{"compound": "(0 1 0)-oriented SnGe₂N₄ surface", "space_group": "P2₁/m", "system": "slab thickness = 8.0 Å", "method": "PBEsol", "electron affinity [eV]": 5.55}
{"compound": "(1 1 0)-oriented zinc-blende SiGe surface", "system": "H-passivated thin film, t = 6.0 Å", "method": "PBE", "electron affinity [eV]": 3.18}
{"compound": "(0 1 0)-oriented Bi₃SbSeTe₅ surface", "space_group": "Cm", "system": "slab thickness = 8.6 Å", "method": "PBE+D3", "electron affinity [eV]": 4.14}
{"compound": "(0 1 0)-oriented AlAsN₂O surface", "space_group": "Cc", "system": "slab thickness = 5.8 Å", "method": "HSE06@PBE", "electron affinity [eV]": 3.85}
{"compound": "Ga2AlSb3", "space_group": "P3m1", "system": "(11-20) surface, 8.6 Å film", "method": "LDA", "electron affinity [eV]": 4.28}
{"compound": "HfTiGe2Te8", "space_group": "Cm", "system": "sheet, 2 layers", "method": "rVV10", "electron affinity [eV]": 4.45}
{"compound": "Sn₂PbO₃", "space_group": "P2₁/m", "system": "2D sheet, 2-layer stack", "method": "r²SCAN+rVV10", "electron affinity [eV]": 3.07}
{"compound": "auric oxide (Au₂O₃)", "space_group": "Fdd2", "system": "(0 1 0) slab, slab thickness = 12.8 Å", "method": "PBEsol", "electron affinity [eV]": 6.32}
{"compound": "ScYAlN3", "space_group": "P3m1", "system": "(11-20) surface, 4.7 Å film", "method": "LDA", "electron affinity [eV]": 3.12}
{"compound": "α-MoO3", "space_group": "Pnma", "system": "sheet, 1 layer", "method": "optB88-vdW", "electron affinity [eV]": 7.04, "measured": "MoO3 (Pnma): electron affinity = 6.4 eV"}
{"compound": "calcium hydride fluoride (CaHF)", "space_group": "F-43m", "system": "(1 1 0) slab, slab thickness = 11.6 Å", "method": "PBE", "electron affinity [eV]": 1.00}
{"compound": "Sc2SeS2", "system": "sheet", "method": "PBEsol", "electron affinity [eV]": 5.16}
{"compound": "magnesia (MgO)", "system": "(0 0 1) slab, slab thickness = 8.4 Å", "method": "PBE0@PBE", "electron affinity [eV]": 1.03, "measured": "MgO (Fm-3m): electron affinity = 0.85 eV"}
{"compound": "indium(III) nitride (InN)", "system": "(10-10) slab, around 12 Å in thickness", "method": "r2SCAN", "electron affinity [eV]": 4.87}
{"compound": "(1 1 0)-oriented HP3-silicon disulfide surface", "system": "slab thickness = 11.7 Å", "method": "HSEsol", "electron affinity [eV]": 4.08}
{"compound": "monoclinic HfO2", "space_group": "P21/c", "system": "(010) surface, 5.2 Å film", "method": "PBE", "electron affinity [eV]": 1.74, "measured": "HfO2 (phase not stated): electron affinity = 2.7 eV"}
{"compound": "(11-20)-oriented HgCdSSe surface", "space_group": "P3m1", "system": "slab thickness = 8.4 Å", "method": "HSE06", "electron affinity [eV]": 4.07}
{"compound": "(11-20)-oriented Hf₂AgN₃ surface", "space_group": "R-3m", "system": "slab thickness = 9.8 Å", "method": "PBEsol", "electron affinity [eV]": 2.69}
{"compound": "(0 1 0)-oriented Pt₂SSe₂Te surface", "space_group": "Cm", "system": "slab thickness = 3.8 Å", "method": "PBEsol", "electron affinity [eV]": 4.24}
{"compound": "HfZrPtS6", "system": "sheet", "method": "PW91", "electron affinity [eV]": 4.97}
{"compound": "(11-20)-oriented In₃NAsSb surface", "space_group": "P3m1", "system": "slab thickness = 8.3 Å", "method": "r2SCAN", "electron affinity [eV]": 4.53}
{"compound": "hafnium titanate (HfTiO₄)", "space_group": "I4₁md", "system": "(1 1 0) slab, slab thickness = 4.7 Å", "method": "PBEsol", "electron affinity [eV]": 4.01}
{"compound": "SrCdZnAs2", "space_group": "P3m1", "system": "(11-20) surface, 4.3 Å film", "method": "PBEsol", "electron affinity [eV]": 3.27}
{"compound": "brookite (titania)", "system": "(0 1 0) slab, slab thickness = 13.8 Å", "method": "LDA", "electron affinity [eV]": 5.87, "measured": "TiO2 (rutile, P42/mnm): electron affinity = 3.9 eV (approximate)"}